Simulation summary

At the dielectric-dependent range-separated hybrid r²SCAN level, Sb_S in free-standing monolayer 1T-HfS2 (remark: such values missed their lab check) shows a (0/−1) thermodynamic transition level above the valence band edge of 1.86 eV, a (0/−1) thermodynamic transition level below the conduction band edge of 1.20 eV and a vacuum-aligned ε(0/-1) of -5.64 eV.
At the PBEsol ΔSCF on HSE06 geometries level, an O atom (bonded to 3 Hf at 2.13 to 2.20 Å and 1 In at 2.27 Å; 2.3 Å into the amorphous HfO2 from the interface) in a stack of HfO2 on the In-terminated InP(001) surface (remark: atoms' shifts narrowly missed their lab check; one small model of the interface) shows an O 1s binding energy shift relative to the average inside the amorphous HfO2 of -0.28 eV, an O 1s binding energy shift without final-state screening, measured from the average line inside the amorphous HfO2 of -0.18 eV and a final-state screening component of the O 1s XPS shift from the mean line in the bulk-like region of the amorphous HfO2 of -0.10 eV.
At the B2GP-PLYP-D3(BJ)//ωB97X-D3(BJ) level, the gas-phase ion-pair formation e⁻ + SiCpH → SiH⁺ + Cp⁻ + e⁻ (remark: not checked against measurements) shows a thermochemical threshold at 0 K of 9.16 eV.
At the r²SCAN with half a core hole level, the O atom (of those within 4 Å) whose 1s level changes most at an O vacancy (charge +2) in a-In-Ga-O (cation ratio In:Ga = 3:1) (remark: such values missed their lab check; a learned potential made the glass; some sites include a lasting rearrangement of the glass) shows an intensity-weighted mean energy of the O K-edge absorption from 528 to 548 eV, averaged over the 4 sites bonded to 3 indium and 1 gallium atoms, with 1 eV broadening and calibration to the measured peak of ZnO of 538.60 eV, a centroid of the O K-edge X-ray absorption spectrum between 528 and 548 eV, broadened by 1 eV, aligned to the experimental peak of ZnO and averaged over the 4 sites where O is coordinated by 4 In of 538.17 eV, an avg. O K-edge XAS ΔE_onset (16 sites, ref. same atom without defect) of -0.09 eV, an O K-edge absorption onset shift relative to the same atom without the defect, minimum over 16 sites of -0.54 eV, an edge-onset shift ΔE in the O K-edge absorption spectrum versus the same atom in the defect-free host, highest of 16 sites of 0.21 eV and a site-to-site variation in the shift of the oxygen K-edge onset (1σ, 16 sites) of 0.23 eV.
According to harmonic transition-state theory on r²SCAN+rVV10//rev-vdW-DF2, the surface reaction Ta(NH)F(ads) + H(ads) → Ta(NH)(ads) + HF(ads) on N-terminated ε-TaN(10-11) (remark: the same calculation in rev-vdW-DF2 missed its lab check on barriers; a reactant or product has no intact minimum) has a log10 of the forward rate constant in s⁻¹ at 200 °C, per site at unit coverages of -28.8, a log10 of the forward rate constant in s⁻¹ at 300 °C, per site at unit coverages of -21.3 and a log10 of the forward rate constant in s⁻¹ at 400 °C, per site at unit coverages of -16.0.
According to transition-state theory on rev-vdW-DF2//r²SCAN+rVV10, the reaction [C2H3O2]* + MoO2Cl2 → Cl* + [C2H3O2]MoO2Cl at a full inhibitor layer of acetic acid (bound by AcOH + OH* → C2H3O2* + H2O; 3.4 per nm²) on amorphous WO3 surface bearing 4.1 OH groups per square nanometer, a model of the native oxide on W metal (cell footprint 1.46 nm², gas pressure set to 10 Pa) (remark: not checked against measurements; one patch of a glass that a learned potential made; with estimated vibrations) has a base-10 logarithm of the per-site net rate in s⁻¹ at 250 °C, assuming no competing reactions of -14.7, a base-10 logarithm of the per-site net rate in s⁻¹ at 400 °C, assuming no competing reactions of -11.6 and a base-10 logarithm of the per-site net rate in s⁻¹ at 550 °C, assuming no competing reactions of -9.6.
According to PBE0-D3(BJ), the gas-phase reaction SiF2I2 → SiF2 + I2 (remark: the same calculation in ωB97M-V missed its lab check on main-group barriers) has a single-step activation enthalpy at 298 K of 317.5 kJ/mol and an activation entropy ΔS‡ at 298 K, 1 bar, one step of 29 J/(mol K).
At the HSE06 on r²SCAN geometries level, an O atom (bonded to 3 Ga; 2.42 Å from the defect) at an O vacancy holding one H (charge -1; as H on metal; the missing O was bonded to 3 Ga; nearest metals Ga at 1.7 Å, Ga at 1.8 Å, Ga at 2.5 Å, Ga at 3.0 Å and Ga at 3.7 Å) in Ga2O3 in the amorphous state (remark: such values missed their lab check; a learned potential made the glass; metals trap two of the electrons, and in HSE06 such forms are almost never as stable as charge +1) shows an oxygen-17 quadrupolar coupling C_Q of 6.32 MHz.